Calculations on the reaction O-H* + HfCl4 → O-HfCl3* + HCl at a full inhibitor layer of CF3COOH (bound by CF3COOH + OH* → C2O2F3* + H2O; 3.4 per nm²), less one molecule per cell, on amorphous SiO₂ with 4.1×10¹⁴ OH/cm² (lateral cell area 1.45 nm², under 10 Pa of gas) with transition-state theory on r2SCAN+rVV10 (remark: not checked against measurements; one patch of a glass that a learned potential made; the slab has a lower form; with estimated vibrations) yield a log10 of the net rate per site in s⁻¹, ignoring competing reactions (150 °C) of 3.7, a log10 of the net rate per site in s⁻¹, ignoring competing reactions (250 °C) of 3.0 and a log10 of the net rate per site in s⁻¹, ignoring competing reactions (350 °C) of 2.4.
With LAK on r2SCAN geometries, we obtain for an In atom (with a share of the trapped electrons; neighbours O at 2.13, 2.16 and 2.18 Å; nearest metal In at 2.80 Å; 3.43 Å from the defect) at interstitial H (charge -1; as a hydroxyl; nearest metals Zn at 2.2 Å, Ga at 2.4 Å, Ga at 2.6 Å, In at 2.7 Å and Ga at 3.1 Å) in am-InGaZnO₄ (remark: such values missed their lab check, which had only other elements; a learned potential made the glass; the structure isn't a minimum in HSE06; metals trap two of the electrons, and in HSE06 such forms are almost never as stable as charge +1; includes a lasting rearrangement of the glass) a quadrupole coupling C_Q of ¹¹⁵In of -272 MHz and a field-gradient asymmetry η of 0.78.